Computed values

- Ba4 In2 P1 (I4/mmm): DFT (r2SCAN) interband imaginary permittivity ε″ at 3 eV 8.7, interband imaginary permittivity ε″ at 5 eV 5.6
- Ag1 O6 Ru1 Sr2 (R3): DFT (r2SCAN) mean atoms-in-molecules (AIM) charge on Ag 1.05 e, mean atoms-in-molecules (AIM) charge on Sr 1.64 e, mean atoms-in-molecules (AIM) charge on Ru 2.18 e, mean atoms-in-molecules (AIM) charge on O -1.08 e
- Ag4 Ca3 Sc1 (P4/mmm): DFT (r2SCAN) interband imaginary permittivity ε″ at 0.5 eV 54, interband imaginary permittivity ε″ at 0.75 eV 19, interband imaginary permittivity ε″ at 1 eV 10, interband imaginary permittivity ε″ at 1.25 eV 7.4, interband imaginary permittivity ε″ at 1.5 eV 7.1, interband imaginary permittivity ε″ at 2 eV 7.4
- Ag1 Sn1 Ti1 (P6$_{3}$/mmc): DFT (r2SCAN) mean atoms-in-molecules (AIM) charge on Ti 1.08 e, mean atoms-in-molecules (AIM) charge on Ag -0.66 e, mean atoms-in-molecules (AIM) charge on Sn -0.42 e
- Sr5Ga2Bi (I4/mcm): DFT (r2SCAN) n(Ga 4s) per atom summed over filled states 1.5, occupied Ga 4s band center relative to the Fermi level -5.71 eV, n(Ga 4p) per atom summed over filled states 3.2, occupied Ga 4p band center relative to the Fermi level -1.09 eV, n(Bi 6s) per atom summed over filled states 1.9, occupied Bi 6s band center relative to the Fermi level -10.69 eV
- Al2 Ir1 La1 Pt1 (P4/nmm): DFT (r2SCAN) CIELAB lightness L* 78, CIELAB a* (+ red, − green) 1, b* coordinate in CIELAB colour space 2, chroma in the CIE L*a*b* colour space 2
- At1 Cs3 O1 (P6$_{3}$/mmc): r²SCAN+rVV10 conduction-band density-of-states effective mass 0.31 m0, 300 K effective density of conduction-band states N$_{C}$ 4.3e+18 cm^-3, splitting between the lowest and second-lowest conduction bands 1.05 eV, effective hole mass 12 m0, m$_{h}$* (DOS) 13 m0, effective density of states for holes at T = 300 K 1.2e+21 cm^-3
- Al4 Ca1 Pd2 Sc1 (Amm2): DFT (r2SCAN) principal EFG component V$_{zz}$ at the Ca site 2.34 ×10²¹ V/m², calcium electric field gradient (EFG) asymmetry parameter 0.92, Ca NQCC (absolute value) 2.31 MHz, highest nuclear quadrupole resonance frequency of calcium 0.450 MHz, principal EFG component V$_{zz}$ at the Sc site -3.26 ×10²¹ V/m², scandium electric field gradient (EFG) asymmetry parameter 0.94
- C3 In1 Ta4 (P6$_{3}$/mmc): DFT (r2SCAN) computed electronic band gap E$_{g}$ with SOC included 0.00 eV
- C$_{4}$H$_{14}$Br$_{2}$N$_{2}$ (P2$_{1}$/c): r²SCAN + SOC spin-orbit-induced spin splitting in the valence band 0.00 meV, valence-band spin-splitting constant 0.00 eV Å, spin-splitting energy ΔE (CB) 0.00 meV, linear spin-splitting coefficient of the conduction band 0.00 eV Å
- V6WMo5 (Immm): DFT (r2SCAN) computed electronic band gap E$_{g}$ with SOC included 0.00 eV
- Ba2 Cl6 Li1 Na1 (P2$_{1}$/c): hybrid DFT (HSE06) computed direct gap E$_{g}$^dir 7.06 eV, computed electronic band gap E$_{g}$ with SOC included 7.04 eV
- Mo3 W1 (Cmmm): DFT (r2SCAN) elastic stiffness C44 169 GPa, elastic stiffness C55 117 GPa, elastic stiffness C66 118 GPa
- Ag1 Br3 Mg1 (P$\bar{3}$1m): r²SCAN+rVV10 conduction-band effective mass 0.34 m0
- O6 Te2 Th1 (P2$_{1}$/c): DFT (r2SCAN) n(Te 5p) per atom summed over filled states 1.9, centroid of the occupied Te 5p PDOS (E$_{VBM}$ = 0) -3.85 eV, n(O 2p) per atom summed over filled states 4.9, centroid of the occupied O 2p PDOS (E$_{VBM}$ = 0) -2.23 eV
- C$_{9}$H$_{8}$Cl$_{3}$NO$_{2}$ (P$\bar{1}$): r²SCAN+rVV10 shifted to the HSE06 gap absorption threshold for vertical transitions at α = 1 μm⁻¹ 4.01 eV, computed absorption onset relative to the band gap 0.03 eV, absorption threshold for vertical transitions at α = 10 μm⁻¹ 4.33 eV, direct absorption coefficient at 589 nm 0.00 per μm, limiting efficiency of a 0.5-micrometre-thick solar cell based on the direct absorption spectrum 0.0 %